Computed values

Within HSE06 (relaxed in HSE06), H_i in low-density a-InGaZnO<sub>4</sub> (ρ = 5.53 g/cm³) (168-atom supercell, sample 6) (remark: a learned potential made the glass; the activation energy is too high, to judge by measurements) is found to have a long-range E<sub>m</sub> from the lowest-energy site in the +1 charge state of 1.35 eV. Within r2SCAN+rVV10, RP Sr<sub>4</sub>Ti<sub>3</sub>O<sub>10</sub> ((001) film at -0.5% biaxial strain, space group Cmce, the ideal Ruddlesden-Popper cell's axes a ≤ b) (remark: not checked against measurements) is found to have an a of 3.874 angstrom, a lattice constant b of 3.874 angstrom, a unit cell parameter c of 28.178 angstrom, a V/f.u. of 211.43 Å³ and a mean octahedron–anion–octahedron bond angle of 177.0 deg. A chromium-on-aluminum substitution (Cr<sub>Al</sub>) in α-Al<sub>2</sub>O<sub>3</sub> (total spin moment of 2 μB in the +1 charge state and 3 μB in the 0 charge state) was studied in DD-r2SCAN (remark: such values missed their lab check), where its Franck–Condon shift d<sub>FC</sub> in charge state +1, from the geometry of charge state 0 equals 1.18 eV, its Huang–Rhys factor for lattice relaxation after the charge-state change 0 → +1, evaluated in charge state +1 equals 13, its effective vibrational energy ħΩ of the charge +1 state along the +1/0 configuration coordinate equals 85 meV, its Franck–Condon shift d<sub>FC</sub> in charge state 0, from the geometry of charge state +1 equals 1.24 eV, its Huang–Rhys factor for lattice relaxation after the charge-state change +1 → 0, evaluated in charge state 0 equals 14 and its effective vibrational energy ħΩ of the charge 0 state along the +1/0 configuration coordinate equals 86 meV. Within HSE06 on r2SCAN geometries, a Ga atom (bonded to 4 O; 3.17 Å from the defect) at an O vacancy holding one H (charge +1; as H on metal; the missing O was bonded to 3 In; nearest metals In at 2.1 Å, In at 2.1 Å, In at 2.1 Å, Ga at 3.5 Å and In at 3.8 Å) in amorphous oxide with a metal composition of In:Ga:Zn = 3:1:1 (remark: such values missed their lab check; a learned potential made the glass) is found to have a ⁷¹Ga C_Q of -19.1 MHz. Within DD-r2SCAN, an arsenic-on-oxygen substitution (As<sub>O</sub>) in monoclinic HfO<sub>2</sub> (O site surrounded by 4 Hf atoms averaging 2.20 Å away, m<sub>tot</sub>(q = +3) = 0 μB, m<sub>tot</sub>(q = +2) = 1 μB, q = +2 not in its ground-state configuration) (remark: it has rearranged away from the named sites; one charge is never the lowest (negative U); the host also self-traps holes; such barriers missed their lab check, and real ones can be far lower) is found to have a classical hole trapping barrier from configuration-coordinate potential energy curves, defect charge +2 before capture of 0.97 eV and an activation barrier for capture of a hole at charge +2, Marcus model of 0.78 eV. An O atom (bonded to 1 Ga and 2 Zn; 1.78 Å from the defect) at interstitial H (charge +1; as a hydroxyl; nearest metals Ga at 2.4 Å, Zn at 2.6 Å, In at 2.6 Å, Ga at 2.7 Å and Zn at 2.9 Å) in amorphous oxide with a metal composition of In:Ga:Zn = 1:3:2 was studied in HSE06 on r2SCAN geometries (remark: such values missed their lab check; a learned potential made the glass), where its C_Q(¹⁷O) equals -3.64 MHz. The reaction [C4H10O3P]* + Ru(chd)(CO)3 → [C4H10O3P]Ru(chd)(CO)2* + CO (Ru(chd)(CO)3 = tricarbonyl(1,3-cyclohexadiene)ruthenium) at a full inhibitor layer of butylphosphonic acid (bound by BuPO3H2 + OH* → PC4H10O3* + H2O; 0.7 per nm²) on SiOCH model surface of methylated a-SiO<sub>2</sub> (2.8 Si-CH<sub>3</sub>/nm², 1.4 OH/nm²) (A = 1.45 nm², P = 10 Pa) was studied in transition-state theory on HSE06-D3(BJ)//r2SCAN+rVV10 (remark: not checked against measurements; an unconfirmed saddle; one patch of a glass that a learned potential made; the slab may have a lower form; with estimated vibrations), where its Arrhenius activation energy of the surface reaction starting from the adsorbed state at 250 °C equals 2.56 eV, its log10 of the rate constant from the adsorbed state in s⁻¹ at 250 °C equals -13.1, its log10 of the back-reaction rate constant in s⁻¹ at 250 °C equals 1.7 and its log10 of the fraction of impinging molecules that react at 250 °C equals -25.1. A Ga atom (bonded to 5 O; 3.17 Å from the defect) at an O vacancy holding one H (charge -1; as H on metal; the missing O was bonded to 3 Ga; nearest metals Ga at 1.5 Å, Ga at 1.7 Å, Ga at 2.1 Å, Ga at 3.2 Å and Ga at 3.4 Å) in amorphous Ga-Zn oxide (Ga:Zn = 5:1) was studied in DFT (r2SCAN) (remark: not checked against measurements; a learned potential made the glass; metals trap two of the electrons, and in HSE06 such forms are almost never as stable as charge +1; without the cell's charged background, about 0.2 eV higher per unit of positive charge; with the core hole its sign may differ), where its initial-state Ga 1s core-level binding energy shift relative to the Ga average in the defect-free film equals -0.43 eV and its defect-induced initial-state shift in the Ga 1s binding energy of the same atom equals -0.45 eV. Within r2SCAN + T-matrix and Boltzmann transport, interstitial Li in C [Fd-3m] (charge +1, no free-carrier scattering) (remark: this method missed its lab check on dopants that give free carriers) is found to have a lattice heat conductivity for 1 × 10¹⁷ defects per cubic centimetre at 300 K of 2340 W/(m·K), a phonon thermal conductivity at 300 K and a defect density of 1 × 10¹⁸ cm⁻³ of 2300 W/(m·K), a phononic thermal conductivity at 300 K with 1 × 10¹⁹ defects per cubic centimetre of 2050 W/(m·K), a lattice contribution to the thermal conductivity at 300 K with 1 × 10²⁰ defects per cm³ of 1300 W/(m·K) and a κ<sub>ph</sub> (T = 300 K, n<sub>def</sub> = 1 × 10²¹ cm⁻³) of 653 W/(m·K). Within hybrid DFT (HSE06), palladium on a lattice site (Pd<sub>Si</sub>) in diamond cubic Si (most favourable atomic arrangement for each defect charge) (remark: the spin is unsure; a charge isn't stable at this strain) is found to have a change in defect formation energy at -2% biaxial strain in the (001) plane, most favorable orientation, charge state -1, Fermi level at the VBM of -374 meV. Within transition-state theory on optB88-vdW//r2SCAN+rVV10, the reaction [CH2O]* + HfCl4 → Cl* + [CH2O]HfCl3* at a full inhibitor layer of trimethoxy(propyl)silane (bound by Si(nPr)(OMe)3 → SiC5H13O2* + CH2O* + ½ H2; 2.0 per nm²) on bare Mo(110) (1.54 nm² cell, gas at 10 Pa) (remark: not checked against measurements; the product can fall back, so it assumes a further step that takes 1 s; with estimated vibrations) is found to have a base-10 logarithm of the per-site net rate in s⁻¹ at 150 °C, assuming no competing reactions of -4.9, a base-10 logarithm of the per-site net rate in s⁻¹ at 250 °C, assuming no competing reactions of -6.2 and a base-10 logarithm of the per-site net rate in s⁻¹ at 350 °C, assuming no competing reactions of -7.3. the reaction Ni(iPr-dad)2* → Ni(CH3CH(CH2)NCHCHNCH(CH3)CH3)(iPr-dad)* + H* on Ni-terminated δ-Ni2Si(100) (axes b < a < c) (iPr-dad: 1,4-diisopropyl-1,4-diazabutadiene) was studied in harmonic transition-state theory on r2SCAN+rVV10//rev-vdW-DF2 (remark: the same calculation in rev-vdW-DF2 missed its lab check on barriers; the barrier may be too low, as DFT didn't follow the whole path), where its common logarithm of the rate constant of the back reaction in s⁻¹ per site, at 300 °C and unit coverages equals -2.1 and its log10 of the reactive sticking coefficient at 300 °C equals 0.0. A surface Zr atom (bonded to 6 O, and to Cl of the adsorbate; 1.3 Å below the adsorbate-free surface's top heavy atom; one of 3 alike) beside reacted SiH2Cl2 (split into ClH2Si (on O and Zr) and Cl (on Zr)) on pristine (-111) facet of m-ZrO<sub>2</sub> (adsorbate coverage of 0.75 per nm²) was studied in PBEsol ΔSCF on r2SCAN+rVV10 geometries (remark: its lab check passed, but had no case like this; other products may be lower; less sure for a transition metal in a compound), where its Zr 3d5/2 core-level shift with respect to the substrate line equals 0.06 eV. the gas-phase dissociative ionization e⁻ + BCl2(dmp) → BCl2⁺ + dmp + 2 e⁻ (dmp: 3-dimethylaminopropyl) was studied in PBE0-D3(BJ)//ωB97X-D3(BJ) (remark: not checked against measurements), where its thermochemical threshold at 0 K equals 12.68 eV. the decomposition of chemisorbed or physisorbed HN(CH<sub>3</sub>)<sub>2</sub> to surface-bound N(CH<sub>3</sub>)<sub>2</sub> and H on Hf/N-terminated HfN(100) was studied in RPBE//rev-vdW-DF2 (remark: not checked against measurements; the program warned about an electronic state), where its reaction energy for separately adsorbed reactants and products equals -0.68 eV. the polar Pca2₁ phase of ZrO<sub>2</sub> with 3.12 cat.% Sr and compensating vacancies on 1.56% of O sites (coherent with the (111) plane of the polar phase at -1% biaxial strain, in its own most stable orientation, one SQS supercell (Zr<sub>31</sub>SrO<sub>63</sub>)) was studied in DFT (LDA) (remark: not checked against measurements), where its film energy relative to the polar orthorhombic phase (Pca2_1) film equals 0.0 meV per formula unit. (0001)-oriented wurtzite Ga<sub>0.67</sub>Sc<sub>0.33</sub>N between short-circuited nitrogen-terminated TiN(111) electrodes (8-cation-layer film, minority cations ordered in zigzag chains, NaCl-type TiN electrodes strained to the film's lattice, monodomain, sharp interfaces) was studied in LDA on r2SCAN+rVV10 geometries (remark: the same calculation in HSE06 missed its lab check), where its Schottky barrier for electrons Φ<sub>Bn</sub> (P away from the contact) equals 2.53 eV, its n-type Schottky barrier with polarisation pointing towards the interface equals 1.99 eV, its hole Schottky barrier height with polarization pointing away from the interface equals 0.52 eV and its hole SBH at the interface on the head side of the polarization vector equals 1.07 eV. Within DD-PBE0 on r2SCAN+rVV10 geometries, a perovskite SrHfO<sub>3</sub> supercell of 8 formula units with 2 Sr replaced by La and another 1 Sr removed (cell relaxed to zero stress, most favorable configuration found, in space group Pm) (remark: not checked against measurements) is found to have a theoretical band gap of 6.39 eV. the N_Se/V_Se complex (vacancy on the opposite side of the layer) in free-standing monolayer 2H-WSe<sub>2</sub> was studied in r2SCAN+rVV10 + spin-orbit coupling (remark: such values missed their lab check), where its charge-state transition level (+1/0) referenced to the VBM equals 0.23 eV, its charge-state transition level (+1/0) under the CBM equals 1.18 eV, its position of the +1/0 defect transition level relative to E<sub>vac</sub> equals -4.86 eV, its charge-state transition level (0/-1) referenced to the VBM equals 1.17 eV, its charge-state transition level (0/-1) under the CBM equals 0.24 eV and its position of the 0/-1 defect transition level relative to E<sub>vac</sub> equals -3.92 eV. Within r2SCAN + transition-state theory with r2SCAN vibrations, Si<sub>2</sub>Ti [Cmcm] (off-stoichiometric, +0.2 at.% Ti) (remark: this method missed its lab check on diffusion in compounds; leaves out a mechanism that could be faster; a lower path may exist) is found to have an Arrhenius activation energy of the a-axis net-transport diffusion coefficient (not the tracer one) of Ti at 300 °C of 5.04 eV, a lg D of Ti parallel to a at 100 °C, mass-transport diffusivity rather than tracer diffusivity, D in cm² s⁻¹ of -65.2, a lg D of Ti parallel to a at 300 °C, mass-transport diffusivity rather than tracer diffusivity, D in cm² s⁻¹ of -41.6, a lg D of Ti parallel to a at 400 °C, mass-transport diffusivity rather than tracer diffusivity, D in cm² s⁻¹ of -35.0, a D<sub>0</sub> of Ti along the a axis for net transport (not tracer diffusion) of 500 cm²/s and a ΔV* for Ti diffusion ∥ a (net transport, not tracer) of 1.99 atomic volumes. Within rev-vdW-DF2, RuH* + * → Ru* + H* on Al-terminated RuAl(100), with * a surface site (remark: this method missed its lab check) is found to have an activation energy from the adsorbed reactant of 0.73 eV. half-Heusler MgPtSb (DFT-r2SCAN optimised crystal structure) was studied in PBEsol + Boltzmann transport with a constant mean free path (remark: the same calculation in r2SCAN missed its lab check), where its ordinary R<sub>H</sub> (295 K, B → 0) equals 2.28 ×10⁻¹⁰ m³/C. Within r2SCAN+rVV10, the reaction Mg (adatom) + Al (top layer) → Mg (top layer) + Al (adatom) (incorporation of an adatom) on clean AlN (11-20) facet (cell cross-section 1.07 nm² parallel to the surface) is found to have a d<sub>avg</sub>(Mg–host) for the Mg adatom's bonds of 2.81 angstrom and a mean magnesium–host bond length with magnesium in the outermost layer of 2.03 angstrom. EtOH adsorbed on bare Co(0001) (coverage 1.19 per nm², intact) was studied in r2SCAN+rVV10, where its E<sub>def</sub>(surface) equals 0.08 eV, its deformation energy of the adsorbate equals 0.03 eV, its interaction energy of the deformed adsorbate and surface equals -0.89 eV and its nonlocal correlation contribution to the adsorption energy (dispersion) equals -0.29 eV. a single tantalum solute atom on a substitutional site 3.7 Å below the (100) surface of rhodium was studied in r2SCAN+rVV10 on rescaled rev-vdW-DF2 geometries (remark: the same calculation in rev-vdW-DF2 missed its lab check on pure metals), where its substitution energy of Ta for Rh relative to bulk Ta and bulk Rh equals -1.95 eV. A surface Ti atom (bonded to H and 5 N; 0.1 Å above the adsorbate-free surface's top heavy atom) beside adsorbed atomic H on bare TiN(100) (coverage 0.86 per nm²) was studied in RPBE ΔSCF on r2SCAN+rVV10 geometries (remark: its lab check passed, but had no case like this), where its Ti 2p3/2 core-level shift with respect to the substrate line equals 0.18 eV. Within rev-vdW-DF2, BHN(C(CH<sub>3</sub>)(NCH<sub>3</sub>))(CH<sub>3</sub>)* → Me-amd* + BH* on the Ru(10-15) surface (Me-amd: N,N'-dimethylacetamidinate) (remark: not checked against measurements; a bond is so stretched that an adsorbate may be little more than its pieces) is found to have a reaction energy for separately adsorbed reactants and products of -0.18 eV. Within DFT (r2SCAN), substitutional Mn on the Al site at the Σ5(310)[001] symmetric tilt grain boundary of CsCl-type NiAl (3.86 at/nm² of solute) is found to have a shortest Mn–Ni interatomic distance of 2.64 angstrom, a shortest Mn-Mn contact of 2.86 angstrom, a shortest Mn–Al interatomic distance of 2.92 angstrom, a dilation normal to the GB plane relative to the clean GB of 0.05 angstrom and a magnetic moment at the Mn solute site of 3.95 μ_B. Within hybrid DFT (HSE06), an aluminum-on-nitrogen antisite (Al<sub>N</sub>) in wurtzite AlN [P6<sub>3</sub>mc] (charge +3, spin 1/2, about C1 symmetry, nucleus: Al with 3 N at 1.79 to 1.94 Å and 1 Al at 2.31 Å, 2.31 Å from the atom with the most spin) (remark: this charge is never the stable one; the isotropic part lacks core polarization) is found to have an aluminum-27 A-tensor principal value closest to zero of 87.7 MHz, a ²⁷Al principal hyperfine constant A<sub>ii</sub> (middle in magnitude) of 88.8 MHz and a principal ²⁷Al hyperfine coupling of largest magnitude of 157 MHz. Within ωB97M-V//ωB97X-D3(BJ), gaseous Hf(NMe2)(OH) (name: (dimethylamido)(hydroxo)hafnium) is found to have a multiplicity of the most stable spin state of 1. the gas-phase silylation RhCl3 + Si2H6 → Rh(SiH3)Cl2 + SiH3Cl was studied in PW6B95-D3(BJ) on a saddle from the learned potential OrbMol-v2 (remark: not checked against measurements; DFT didn't confirm this saddle; a ground state's spin is unsure), where its transition-state electronic energy relative to the separated reactants (triplet path) equals -68.6 kJ/mol. the gas-phase dissociative ionization e⁻ + SiMe2(OH) → SiMe(OH)⁺ + CH3 + 2 e⁻ was studied in B2GP-PLYP-D3(BJ)//ωB97X-D3(BJ) (remark: not checked against measurements), where its thermochemical threshold at 0 K equals 10.28 eV.